Calculations on TiNi9As2 (P4/mmm, No. 123) with DFT (r2SCAN) yield a ρλ product along the least favorable axis of 35.2 ×10⁻¹⁶ Ω m² and a current spin polarization of 45 %.
With DFT (r2SCAN), we obtain for Sr2Ir (C2/m) a ρλ product along the least favorable axis of 46.1 ×10⁻¹⁶ Ω m².